formula, system, method, remark, result
fluorine-terminated (101) surface of α-cristobalite SiO2 with 4.9 F atoms/nm², "C atom (bonded to 3 H and N; one of 4 alike) of intact adsorbed SiMe2(NMe2)2, coverage = 0.61/nm2", r2SCAN ΔSCF on r2SCAN+rVV10 geometries, "its lab check passed, but had no case like this", BE(C 1s) relative to E_vac of the surface prior to adsorption (single-line experimental calibration) 291.89 eV
bare W(110), "C atom (bonded to 2 H, C and Ru, and to W of the surface) of intact adsorbed RuCpEt(CO)2, coverage 0.88 per nm²", r2SCAN ΔSCF on r2SCAN+rVV10 geometries, "its lab check passed, but had no case like this", "binding energy of the C 1s photoemission line (zero at the Fermi level, calibrated using one measured line) 283.99 eV"
Mo(110) (clean surface), "C atom (bonded to H and 2 C, and to Mo of the surface; C-C 1.49 Å, C-surface Mo 2.09 Å; one of 2 alike) of intact adsorbed Mo(C6H6)2, coverage = 0.89/nm2", RPBE ΔSCF on r2SCAN+rVV10 geometries, "its lab check passed, but had no case like this; partly dissociated, with a bond stretched by over 18%", "binding energy of the C 1s photoemission line (zero at the Fermi level, calibrated using one measured line) 283.84 eV"
bare Si(100) p(2×2) surface with tilted dimers, "C atom (in C12H29N3Ta; bonded to 3 H and C; 4.4 Å above the adsorbate-free surface's top heavy atom; one of 5 alike) of reacted Ta(NtBu)(NEt2)3 (split into C12H29N3Ta (on Si) and C4H10N (on Si)), coverage = 0.42/nm2", r2SCAN ΔSCF on r2SCAN+rVV10 geometries, "its lab check passed, but had no case like this; other products may be lower", BE(C 1s) relative to E_vac of the surface prior to adsorption (single-line experimental calibration) 290.68 eV
clean (-111)-oriented monoclinic HfO2 surface, "C atom (bonded to 3 H and Al; C-Al 1.99 Å) of intact adsorbed AlMe3, coverage = 0.76/nm2", PBEsol ΔSCF on r2SCAN+rVV10 geometries, "its lab check passed, but had no case like this", BE(C 1s) relative to E_vac of the surface prior to adsorption (single-line experimental calibration) 288.34 eV
Ru(0001) (clean surface), "C atom (bonded to 2 H, N and C; one of 6 alike) of intact adsorbed Ta(NtBu)(NEt2)3, coverage = 0.63/nm2", PBEsol ΔSCF on r2SCAN+rVV10 geometries, "its lab check passed, but had no case like this", "binding energy of the C 1s photoemission line (zero at the Fermi level, calibrated using one measured line) 285.48 eV"
hydroxyl-terminated α-Al2O3(0001) at a bridging OH coverage of 15.3 nm⁻², "C atom (in CH2Al; bonded to 2 H and Al) of the adsorbed product of the step O-AlMe2* → O-Al(CH2)* + CH4 (earlier: AlMe3 monomer binds at O-H and loses Me as CH4), coverage = 0.73/nm2", r2SCAN ΔSCF on r2SCAN+rVV10 geometries, "its lab check passed, but had no case like this; the product may have lower forms", BE(C 1s) relative to E_vac of the surface prior to adsorption (single-line experimental calibration) 284.62 eV
"bare CoSi2(111), ending in a Si-Co-Si trilayer", "C atom (bonded to H and 2 C; one of 4 alike) of intact adsorbed ZrCp(NMe2)3, coverage 0.91 per nm²", PBEsol ΔSCF on r2SCAN+rVV10 geometries, "its lab check passed, but had no case like this; partly dissociated, with a bond stretched by over 18%; the hole is probably overscreened in this small cell; a charge-transfer final state, so the main line may lie higher", "binding energy of the C 1s photoemission line (zero at the Fermi level, calibrated using one measured line) 283.97 eV"
bare 4H-SiC(11-20), "C atom (bonded to 3 H and Si; one of 3 alike) of intact adsorbed SiMe3(NMe2), coverage = 0.93/nm2", r2SCAN ΔSCF on r2SCAN+rVV10 geometries, "its lab check passed, but had no case like this; at best metastable, as a reacted form is lower", BE(C 1s) relative to E_vac of the surface prior to adsorption (single-line experimental calibration) 289.95 eV; ΔEB(C 1s) relative to the substrate line 2.14 eV; C 1s initial-state shift vs. the substrate line 0.50 eV; final-state (screening) contribution to the C 1s binding energy shift from the substrate line 1.64 eV
"bare Ge(100), with buckled dimers (p(2×2))", "C atom (bonded to 3 H and N; one of 6 alike) of intact adsorbed SiH(NMe2)3, coverage 0.78 per nm²", HSE06 ΔSCF on r2SCAN+rVV10 geometries, "its lab check passed, but had no case like this", BE(C 1s) relative to E_vac of the surface prior to adsorption (single-line experimental calibration) 292.13 eV
Cu(111) (clean surface), "C atom (bonded to H and 2 C) of intact adsorbed 2,2,6,6-tetramethyl-3,5-heptanedione (enol), coverage = 0.67/nm2", PBEsol ΔSCF on r2SCAN+rVV10 geometries, "its lab check passed, but had no case like this", "binding energy of the C 1s photoemission line (zero at the Fermi level, calibrated using one measured line) 284.29 eV"
Ta(110) (clean surface), "C atom (in C2H5Al; bonded to 3 H and Al) of reacted AlMe2Cl (split into C2H5Al (on Ta), H (on Ta) and Cl (on Ta)), coverage = 0.81/nm2", r2SCAN ΔSCF on r2SCAN+rVV10 geometries, "its lab check passed, but had no case like this; other products may be lower; a charge-transfer final state, so the main line may lie higher", "binding energy of the C 1s photoemission line (zero at the Fermi level, calibrated using one measured line) 283.52 eV"
bare Pt(111), "C atom (bonded to H, 2 C and Hf; one of 5 alike) of intact adsorbed HfCp(NMe2)3, coverage 0.94 per nm²", r2SCAN ΔSCF on r2SCAN+rVV10 geometries, "its lab check passed, but had no case like this; the hole is probably overscreened in this small cell; a charge-transfer final state, so the main line may lie higher", "binding energy of the C 1s photoemission line (zero at the Fermi level, calibrated using one measured line) 285.16 eV"
Ir(111) (clean surface), "C atom (bonded to 3 H and N; C-N 1.44 Å) of intact adsorbed Al(NMe2)3, coverage = 0.98/nm2", RPBE ΔSCF on r2SCAN+rVV10 geometries, "its lab check passed, but had no case like this", "binding energy of the C 1s photoemission line (zero at the Fermi level, calibrated using one measured line) 284.72 eV"
bare TiN (100) substrate, "C atom (bonded to 2 H, N and C) of intact adsorbed HNEtMe, coverage = 0.86/nm2", r2SCAN ΔSCF on r2SCAN+rVV10 geometries, "its lab check passed, but had no case like this; the hole is probably overscreened in this small cell", "binding energy of the C 1s photoemission line (zero at the Fermi level, calibrated using one measured line) 287.33 eV"
Au(111) (clean surface), "C atom (in CH3; bonded to 3 H, and to Au of the surface) of the adsorbed product of the step AlMe3 → AlMe2* + Me*, coverage = 0.86/nm2", PBEsol ΔSCF on r2SCAN+rVV10 geometries, "its lab check passed, but had no case like this; the real surface's full reconstruction is left out; the product may have lower forms", "binding energy of the C 1s photoemission line (zero at the Fermi level, calibrated using one measured line) 282.88 eV"